Computed values

Compound	System	Functional	Remark	EC − EF at the interface that the polarisation points away from [eV]	Schottky barrier for electrons ΦBn (P toward the contact) [eV]	Schottky barrier for holes ΦBp (P away from the contact) [eV]	Hole injection barrier at the electrode to which the polarization points [eV]
shorted MIM capacitor with a wurtzite AlN(0001) dielectric and Cu(110) electrodes	8 cation layers thick, fcc Cu strained to match the film, abrupt interfaces, single domain	PBEsol on r2SCAN+rVV10 geometries	the same calculation in HSE06 missed its lab check	3.21	2.11	0.97	2.08
a shorted capacitor of tetragonal (P4mm) BaTiO3 (001) between VN(001) electrodes	17 cation planes thick, ending in BaO, rock-salt VN strained to fit the film, abrupt single-domain model	PBEsol with a finer k-mesh on r2SCAN+rVV10 geometries	the same calculation in HSE06 missed its lab check; carriers spilled into the film in r2SCAN+rVV10, so barriers and fields reflect a pinned band edge, not the interface	-0.43	0.13	2.26	1.70
MFM capacitor at 0 V (ferroelectric: tetragonal P4mm PbTiO3 (001), both electrodes: Pt (001))	21 cation planes thick, ending in TiO2, fcc Pt strained to fit the film, abrupt single-domain model	PBEsol with a finer k-mesh on r2SCAN+rVV10 geometries	the same calculation in HSE06 missed its lab check; a band edge may be pinned at the Fermi level	0.72	0.25	0.97	1.44
short-circuited NbN(111)/wz-AlN(0001)/NbN(111) heterostructure with each electrode terminated by its N plane	MFM stack with abrupt interfaces, single-domain FE of 8 cation layers, rock-salt-phase NbN strained to the FE lattice	LDA on r2SCAN+rVV10 geometries	the same calculation in HSE06 missed its lab check; an electrode reconstructed	3.75	2.92	0.54	1.37
polar Pca2_1 Hf0.5Zr0.5O2(001) slab between the (110) faces of two molybdenum electrodes shorted together	film: 10 cation layers, ordered alloy, single domain, electrodes: BCC Mo strained to film, interfaces: abrupt, polarization reference: cubic fluorite	PBEsol on r2SCAN+rVV10 geometries	the same calculation in HSE06 missed its lab check	1.40	1.21	2.64	2.82
polar Pca2_1 Hf0.5Zr0.5O2(001) slab between the (110) faces of two tungsten electrodes shorted together	8 cation planes thick, ordered alloy, bcc W strained to fit the film, abrupt single-domain model, polarization counted from cubic fluorite, with 1/2 O removed and 1/2 F added for each outermost cation at its top interface, polarized toward the top interface	r2SCAN+rVV10	the same calculation in HSE06 missed its lab check	1.65	1.77	2.97	2.85
short-circuited TiN(111)/Pca2_1-Hf0.5Zr0.5O2(001)/TiN(111) heterostructure with each electrode terminated by its Ti plane	8 cation planes thick, ordered alloy, rock-salt TiN strained to fit the film, abrupt single-domain model, polarization counted from cubic fluorite, with 1 O added for each outermost cation at its top interface, polarized toward the top interface	TASK on r2SCAN+rVV10 geometries	the same calculation in HSE06 missed its lab check; a band edge is near the Fermi level in r2SCAN+rVV10, so carriers may spill into the film	1.09	0.35	4.25	4.99
shorted MIM capacitor with a wurtzite Al0.67Sc0.33N(0001) dielectric and W(110) electrodes	6-cation-plane alloy film, zigzag-chain minority-cation order, W (bcc) strained to match, abrupt contacts, single-domain state	HSE06 band edges on the r2SCAN+rVV10 line-up	this method missed its lab check; the film is so thin that its interfaces distort its middle	1.23	1.84	3.00	2.38
shorted MIM capacitor with a wurtzite AlN(0001) dielectric and Rh(110) electrodes	8 cation layers thick, fcc Rh strained to match the film, abrupt interfaces, single domain	HSE06 band edges on the r2SCAN+rVV10 line-up	this method missed its lab check	3.69	2.63	1.95	3.01
tetragonal (P4mm) KNbO3(001) sandwiched between NiO2-terminated LaNiO3(001) electrodes under short-circuit conditions	17 cation planes with KO outermost, LaNiO3 (Pm-3m perovskite) strained to the film's in-plane cell, sharp-interface monodomain model	LDA on r2SCAN+rVV10 geometries	the same calculation in HSE06 missed its lab check; sensitive to spin; carriers spilled into the film in r2SCAN+rVV10, so barriers and fields reflect a pinned band edge, not the interface	1.68	1.10	-0.16	0.42
polar o-Hf0.5Zr0.5O2(001) (space group Pca2_1) between TaN(001) electrodes in short circuit	cation-ordered monodomain film of 8 cation layers, rocksalt TaN electrodes strained to the film lattice, sharp interfaces, P relative to cubic fluorite	HSE06 band edges on the r2SCAN+rVV10 line-up	this method missed its lab check; the electrode is strained by up to 6.9%	1.80	1.45	3.96	4.32
MFM capacitor at 0 V (ferroelectric: tetragonal P4mm PbTiO3 (001), both electrodes: Pd (001))	17 cation planes thick, ending in TiO2, fcc Pd strained to fit the film, abrupt single-domain model	HSE06 band edges on the r2SCAN+rVV10 line-up	this method missed its lab check; carriers spilled into the film in r2SCAN+rVV10, so barriers and fields reflect a pinned band edge, not the interface	1.52	0.44	1.37	2.46
polar Pca2_1 Hf0.5Zr0.5O2(111) slab between the (0001) faces of two ruthenium electrodes shorted together	6 cation planes thick, ordered alloy, hcp Ru strained to fit the film, abrupt single-domain model, polarization counted from cubic fluorite, with 1/4 O removed for each outermost cation at its top interface, polarized toward the top interface	PBEsol on r2SCAN+rVV10 geometries	the same calculation in HSE06 missed its lab check	1.53	1.59	2.48	2.42
tetragonal (P4mm) KNbO3(001) sandwiched between SrO-terminated SrMoO3(001) electrodes under short-circuit conditions	17 cation planes with NbO2 outermost, SrMoO3 (Pm-3m perovskite) strained to the film's in-plane cell, sharp-interface monodomain model	r2SCAN+rVV10	the same calculation in HSE06 missed its lab check; sensitive to the k-mesh; carriers spilled into the film in r2SCAN+rVV10, so barriers and fields reflect a pinned band edge, not the interface; rough, as the potential in the film isn't linear	-0.38	-0.38	2.33	2.33
MFM capacitor at 0 V (ferroelectric: tetragonal P4mm BaTiO3 (001), both electrodes: Au (001))	16 cation planes thick, ending in TiO2 below and BaO above, fcc Au strained to fit the film, abrupt single-domain model, polarized toward the top interface	PBEsol with a finer k-mesh on r2SCAN+rVV10 geometries	the same calculation in HSE06 missed its lab check; sensitive to the k-mesh; a band edge is near the Fermi level in r2SCAN+rVV10, so carriers may spill into the film	0.24	0.41	1.58	1.42
shorted MIM capacitor with a wurtzite Al0.67Sc0.33N(0001) dielectric and Pt(111) electrodes	8 cation planes thick, ordered alloy with zigzag chains of the rarer cation, fcc Pt strained to fit the film, abrupt single-domain model, with Al in place of all the outermost cations at its top interface, polarized away from the top interface	HSE06 band edges on the r2SCAN+rVV10 line-up	this method missed its lab check	2.30	2.52	1.93	1.70